Within HSE06 ΔSCF on r2SCAN geometries, interstitial B in BN in F-43m (charge +1, atom: B with 4 N at 1.55 to 1.63 Å, 2.7 Å from the defect) (remark: such values missed their lab check, which had only other elements) is found to have a B 1s core-electron binding energy shift (ΔCEBE) relative to the pristine lattice of 0.93 eV.